Computed values

Calculations on TiNb2Co4Al5 (Pm) with PBEsol yield an average distance d_avg from Ti to the 12 nearest atoms of 2.671 Å and an average distance d_avg from Nb to the 12 nearest atoms of 2.686 Å.

With PBE, we obtain for ordered Hf0.75Ti0.25 (Imm2) an average distance d_avg from Ti to the 12 nearest atoms of 3.104 Å.